DFT results

According to r2SCAN+rVV10, orthorhombic copper metasilicate (space group Pmma) (remark: not the ground state) has a largest spin moment on one atom of 0.696 μB.

According to DFT (PBEsol), a neutral Sn vacancy (next to 4 Au and 2 Cu) in Au4CuInSn6 (space group P1) (24-atom cell, from the pure elements) has a formation energy of 1.60 eV.

According to vdW-DF3-opt2, a (110) slab of monoclinic TaNi5 (space group C2/m) (12.8 Å thick film) (remark: doubtful: it includes the strain energy of another functional's geometry) has a surface energy of 2.83 J/m2.

At the DFT-LDA level, an As_S center (site 1 of 3) in wurtz-stannite Cu2CdSiS4 (site fraction 1/16) (remark: doubtful: it includes the strain energy of another functional's geometry) shows a substitution energy of 1.93 eV.

At the BEEF-vdW level, Si substituting for Au in L10 AuCu (space group P4/mmm) (1 in 16) (remark: doubtful: it includes the strain energy of another functional's geometry) shows a substitution energy of 0.32 eV.

According to HSE12s, a (110) slab of tetragonal Co5CuGa4 (space group P4/mmm) (8.0 Å thick film) (remark: doubtful: it includes the strain energy of another functional's geometry) has a surface energy of 0.20 J/m2.

At the DFT (PBEsol) level, tetragonal NbMo2 (space group I4/mmm) shows a lowest optical phonon at the zone centre (negative if imaginary) of 195.7 cm⁻¹.

At the PBEsol+DMFT level, a neutral V_Na center in trigonal NaCrSe2 (space group P-3m1) (periodic cell with 36 atoms) shows a largest lasting moment of a d shell in the paramagnet of 3.220 μB and a largest instantaneous moment of a d shell of 3.426 μB.

According to r2SCAN meta-GGA, a neutral V_In center (site 3 of 4) in tetragonal ordered BaIn2.5Al1.5 (space group P-4m2) (periodic cell with 30 atoms) has a density of states within about 0.4 eV of the Fermi level of 0.299 states/eV per atom.

At the DFT (PBEsol) level, CaCo4As2 (space group P42/mnm) shows a density of states within about 0.4 eV of the Fermi level of 1.005 states/eV per atom, a spin polarisation near the Fermi level of -1.47 %, a shear modulus (Hill average) of 87.31 GPa, a Young's modulus (Hill average) of 222.7 GPa, an elastic constant C11 of 233.6 GPa and an elastic constant C12 of 123.3 GPa.

At the r2SCAN+rVV10 level, a neutral V_Mn center in tetragonal TaMnPt2 (space group P4/mmm) (32-atom cell, μ_i = μ_i(pure element)) shows a formation energy of 2.36 eV.

At the DFT (PBEsol) level, tetragonal TlCuF3 (space group I4/mcm) shows a formation energy of -1.60 eV/atom.

At the PET-MAD-S 1.6 (machine-learned potential) level, a neutral V_Zr center (3-fold site) in hexagonal Zr4InN3 (space group P63/mmc) (48-atom cell, μ_i = μ_i(pure element)) shows a formation energy of 2.82 eV.

At the BEEF-vdW level, a (100) slab of tetragonal Mg7Sn (space group I4/mmm) (4.5 Å thick film) (remark: doubtful) shows a density of states within about 0.2 eV of the Fermi level of 0.673 states/eV per atom.

According to r2SCAN meta-GGA, a (100) slab of orthorhombic Ca2SnS4 (space group Pbam) (17.6 Å thick film) has a calculated band gap of 0.74 eV. Measurements on bulk Ca2SnS4 (orthorhombic) find a band gap of 2.32 eV.

According to r2SCANh, monoclinic ordered Mg0.5Zn0.5HfN2 (space group C2) has an onset of strong absorption (10 per μm) of 4.507 eV, a reflectance at 589 nm of 17.22 %, a refractive index at 589 nm of 2.419, an extinction coefficient at 589 nm of 0.000, a refractive index at 193 nm of 2.793 and an extinction coefficient at 193 nm of 1.541.